Compound  Space group  Case  Method  E_surf [J m-2]
(211) Rh₂GaAl surface  #225  -  DFT (r2SCAN)  1.9
(101̄1) MoB₂ surface  #166  -  DFT (r2SCAN)  2.5
Sc3NiSi3  C2/m  (001) surface, no spin  DFT (r2SCAN)  1.5
SiCl2  Cmcm  (510) surface  r2SCAN+rVV10  0.1
(11̄4) Be₈Ge₈BiP₁₅ surface  #1  -  DFT (r2SCAN)  1.0
(201) Li₃IrPd₄Cd₄In₄ surface  #123  -  r2SCAN+rVV10  1.2
LiCuAl2Te4  I-4  (102) surface  r2SCAN+rVV10  0.5
(100) wurtzite-derived ZnTiN₂ surface  -  -  r2SCAN+rVV10  1.9
(313̄) Mo₅Al₁₃ surface  #12  -  DFT (r2SCAN)  1.8
La4Mg6IrSn6  Im-3m  (100) surface  DFT (r2SCAN)  0.9
(101̄) Na₂AgZn₂TaO₆ surface  #12  -  DFT (r2SCAN)  0.7
(331) Ni₂CuSi surface  #225  non-spin-polarized  DFT (r2SCAN)  1.9
(100) Li₂Ba₄Si₄O₁₂Te surface  #121  -  DFT (r2SCAN)  0.8
(112̄1) Ca₂PtSi₃ surface  #191  -  DFT (r2SCAN)  1.1
(110) Pd₆SiAs surface  #26  -  DFT (r2SCAN)  1.3
(001) PdCu₄AgAu₆ surface  #47  -  DFT (r2SCAN)  1.0